First-principles data

At the HSE06 on r2SCAN+rVV10 geometries level, a freestanding HfO2 membrane with (011) faces and 7 cation layers, derived from the monoclinic P21/c polymorph (bare surfaces) (remark: not checked against measurements) shows a surface energy per unit area (mean of both faces) of 1.8 J m-2, a relative energy with the bulk monoclinic (P21/c) phase set to zero of 584.7 meV per cation and a vacuum-level difference ΔE_vac between the two sides (absolute value) of 0.51 eV. According to rev-vdW-DF2, a (211) slab of tantalum trialuminide (Al3Ta) in I4/mmm, #139 (outer planes as cut: Al/Al/Ta/Al at depths of 0.0/0.4/0.8/1.3 Å, axes: 3.8 × 3.8 × 8.6 Å) (remark: not checked against measurements) has a surface energy per unit area (at mid-range chemical potentials) of 2.2 J m-2, a surface energy per unit area (Al-poor limit) of 2.2 J m-2 and a surface energy per unit area (Al-rich limit) of 2.2 J m-2. At the PBEsol on r2SCAN+rVV10 geometries level, a free-standing (10-10) film of 6 cation layers cut from α (corundum, R-3c) Al2O3 (indexed on a 4.8 × 4.8 × 13.0 Å cell, bare) (remark: not checked against measurements) shows a surface energy per unit area (mean of both faces) of 2.3 J m-2, an energy relative to the bulk α (corundum, R-3c) phase of 733.4 meV per cation and a vacuum-level difference ΔE_vac between the two sides (absolute value) of 0.00 eV. According to r2SCAN+rVV10, a free-standing (111)-cut slab of CaF₂-type CeO2 (Fm-3m) containing 5 cation planes (bare surfaces) (remark: not checked against measurements) has a surface energy per unit area (mean of both faces) of 1.1 J m-2, an energy relative to the bulk cubic (fluorite, Fm-3m) phase of 335.9 meV per cation and a vacuum-level difference ΔE_vac between the two sides (absolute value) of 0.01 eV. In the lab, Ti (phase not stated) shows a mean surface energy of 1.7 J/m² (high temperature, printed temperature unit doubtful). According to r2SCAN+rVV10 on rescaled PBEsol geometries, the (01-14) surface of Ti in P63/mmc (unreconstructed, vicinal to (0001)) (remark: not checked against measurements) has a surface energy per unit area of 2.4 J m-2. According to HSE06 on r2SCAN+rVV10 geometries, a freestanding ZrO2 membrane with (101) faces and 7 cation layers, derived from the monoclinic P21/c polymorph (bare surfaces) (remark: not checked against measurements) has a surface energy per unit area (mean of both faces) of 1.6 J m-2, a relative energy with the bulk monoclinic (P21/c) phase set to zero of 582.3 meV per cation and a vacuum-level difference ΔE_vac between the two sides (absolute value) of 0.00 eV. According to GGA-PBEsol, a (30-31) slab of elemental ruthenium (Ru) in P6_3/mmc, #194 (miscut from (10-10), no reconstruction, short first interlayer spacing on the terrace, lowest-energy step-edge termination (PBEsol), minimum coordination number 8 at Ru) (remark: not checked against measurements) has a surface energy per unit area of 3.5 J m-2. At the r2SCAN+rVV10 level, a free-standing α-PbO2-type (Pbcn) TiO2(110) slab with 2 cation layers (Miller indices referred to a 4.5 × 5.5 × 4.9 Å cell, clean surface) (remark: not checked against measurements) shows a surface energy per unit area (mean of both faces) of 1.2 J m-2 and a vacuum-level difference ΔE_vac between the two sides (absolute value) of 0.00 eV. According to PBEsol on r2SCAN+rVV10 geometries, a freestanding (101)-oriented tetragonal Hf0.5Zr0.5O2 (P42/nmc) thin film with a thickness of 5 cation layers (orientation given in the axes of a 3.6 × 3.6 × 5.2 Å cell, Hf planes alternating with Zr planes, 2 H2O per surface, in-plane cell area 45 Å²) (remark: the same calculation in r2SCAN+rVV10 missed its lab check; it may have no barrier to the lower form; only metastable) has a surface energy per unit area (mean of both faces, relative to the crystal and free H2O at 0 K) of 0.3 J m-2 and an integral adsorption energy per H2O, starting from the uncovered film (negative for exothermic uptake) of -1.341 eV. At the r2SCAN+rVV10 on rescaled PBEsol geometries level, the (2 2 -1) free surface of moly disilicide (MoSi2) (C11b structure, unreconstructed, vicinal to (110), third lowest-energy edge termination in PBEsol at midway chemical potentials, whose least coordinated atom is Mo with 5 neighbours, with 1 fewer Si atom per period than the crystal and its terraces would have) (remark: not checked against measurements; run without spin, though a magnetic state lies lower) shows a surface energy per unit area (chemical potentials midway between the pure elements' limits) of 2.9 J m-2. At the optB88-vdW//rev-vdW-DF2 level, a (110) slab of dinickel silicide (Ni2Si) in Pnma, #62 (outer planes as cut: Ni/Si/Si/Ni at depths of 0.0/0.1/0.4/0.5 Å, axes: 5.0 × 3.7 × 7.0 Å) (remark: not checked against measurements) shows a surface energy per unit area (at mid-range chemical potentials) of 2.1 J m-2. According to one-shot HSE06 on r2SCAN+rVV10 orbitals and geometries, a freestanding (10-10)-oriented film of wurtzite AlN (P63mc, 4 cation layers thick) (bare surfaces) (remark: not checked against measurements) has a surface energy per unit area (mean of both faces) of 2.4 J m-2 and an energy relative to bulk wurtzite (P63mc) of 568.0 meV per cation. At the RPBE//rev-vdW-DF2 level, a (111) slab of titanium disilicide (TiSi2) in Fddd, #70 (outer planes as cut: Si/Si/Ti/Ti at depths of 0.0/0.9/1.3/2.2 Å, axes: 4.8 × 8.3 × 8.5 Å) (remark: not checked against measurements) shows a surface energy per unit area of 1.4 J m-2. At the r2SCAN+rVV10 level, a cubic MgO (100) slab model (rock salt, Fm-3m, 8 cation layers, no substrate) (double-sided adsorption, 2 H2O per side per (2×2) cell of 35 Å²) (remark: this method missed its lab check) shows a surface energy per unit area (mean of both faces, relative to the crystal and free H2O at 0 K) of 0.5 J m-2 and an integral adsorption energy per H2O, starting from the uncovered film (negative for exothermic uptake) of -0.818 eV. At the LDA on rescaled PBEsol geometries level, a (112) slab of iridium (Ir) in Fm-3m, #225 (vicinal to (111), no surface reconstruction) (remark: not checked against measurements) shows a surface energy per unit area of 3.3 J m-2. According to RPBE on rescaled PBEsol geometries, the (2 2 -1) free surface of tungsten silicide (WSi2) (C11b structure, unreconstructed, vicinal to (110), lowest-energy edge termination in PBEsol at midway chemical potentials, whose least coordinated atom is Si with 5 neighbours, with 1 more Si atom per period than the crystal and its terraces would have) (remark: not checked against measurements) has a surface energy per unit area (chemical potentials midway between the pure elements' limits) of 2.1 J m-2. According to rev-vdW-DF2, the (110) surface of TiSi in Pnma (outer planes as cut: Si/Si/Ti/Ti at depths of 0.0/0.3/0.7/1.2 Å, axes: 6.5 × 3.6 × 5.0 Å) (remark: not checked against measurements) has a surface energy per unit area (at mid-range chemical potentials) of 2.1 J m-2, a surface energy per unit area (Si-poor limit) of 2.2 J m-2 and a surface energy per unit area (Si-rich limit) of 2.0 J m-2. According to RPBE on rescaled PBEsol geometries, a (553) slab of nickel disilicide (NiSi2) (fluorite structure, unreconstructed, terrace ending in a whole Si-Ni-Si layer, vicinal to (111), second lowest-energy edge termination in PBEsol at midway chemical potentials, whose least coordinated atom is Ni with 4 neighbours, with 1 fewer Si atom per period than the crystal and its terraces would have) (remark: not checked against measurements) has a surface energy per unit area (chemical potentials midway between the pure elements' limits) of 1.0 J m-2. At the r2SCAN+rVV10 level, a free-standing (0001) film of 6 cation layers cut from α (corundum, R-3c) Ga2O3 (indexed on a 5.0 × 5.0 × 13.4 Å cell, bare) (remark: not checked against measurements) shows a surface energy per unit area (mean of both faces) of 1.5 J m-2, an energy relative to the bulk β (C2/m) phase of 335.7 meV per cation, an energy of the crystal that it was cut from relative to the bulk β (C2/m) phase of -1.3 meV per cation and a vacuum-level difference ΔE_vac between the two sides (absolute value) of 0.01 eV. At the r2SCAN+rVV10//rev-vdW-DF2 level, a (111) slab of elemental rhodium (Rh) in Fm-3m, #225 (remark: not checked against measurements) shows a surface energy per unit area of 2.7 J m-2. According to r2SCAN+rVV10 on rescaled PBEsol geometries, a (553) slab of cobalt disilicide (CoSi2) (CaF₂ structure, non-reconstructed, cut off-axis from (111), complete Si–Co–Si sandwich atop each terrace, step-edge termination with the third lowest PBEsol energy midway between the Si-rich and Co-rich limits, fewest neighbors on Co (4), 1 fewer Si per edge repeat than bulk and terraces account for) (remark: not checked against measurements; run without spin, though a magnetic state lies lower) has a surface energy per unit area (chemical potentials midway between the pure elements' limits) of 2.4 J m-2. According to PBEsol on r2SCAN+rVV10 geometries, a freestanding (0001)-oriented film of wurtzite ZnO (P63mc, 6 cation layers thick) (2×2 supercell, 2 F⁻ adsorbed on the positive surface and as many H⁺ on the negative surface per 36 Å² cell) (remark: not checked against measurements) has a surface energy per unit area (mean of both faces, relative to the crystal and free HF at 0 K) of 0.3 J m-2 and a total energy referenced to the bulk P63mc wurtzite crystal and isolated HF molecules (T = 0 K) of 61.1 meV per cation.